Computed values

SCAN predicts that AlNiCo2 (No. 225) has a net magnetization of 0.75 μB/atom.